We ran r²SCAN on α-Si<sub>3</sub>N<sub>4</sub> and found that its a is 7.752 Å and its lattice parameter c is 5.619 Å. Measurements on it find a = 7.75, c = 5.618 Å (α).
When a Cl atom occupying a vanadium lattice site (Cl<sub>V</sub>) (site 3 of 3) in V<sub>5</sub>S<sub>8</sub> (No. 12) (substituted fraction x = 1/10) is calculated with HSE06 (remark: doubtful: the cell isn't fully relaxed), the mean density of states in a window of roughly ±0.4 eV centred on E<sub>F</sub> is 0.074 states/eV per atom, the spin polarisation in the vicinity of the Fermi level is 96.18 %, the net spin magnetic moment per cell is 14 μ_B and the maximum site-projected spin moment is 1.914 μ_B.
We ran r²SCAN on ordered Hg<sub>0.75</sub>Cd<sub>0.25</sub>Se<sub>0.25</sub>S<sub>0.25</sub>Te<sub>0.5</sub> (No. 6) and found that its ΔE<sub>mix</sub> vs. R3m Hg<sub>3</sub>CdSe<sub>2</sub>Te<sub>2</sub> and R3m Hg<sub>3</sub>CdS<sub>2</sub>Te<sub>2</sub> is -0.574 meV atom⁻¹.
We ran r²SCAN on O substituting for N in a sheet of ZrNCl (1 in 8) (remark: doubtful) and found that its E<sub>vac</sub> − E<sub>F</sub> is 4.05 eV.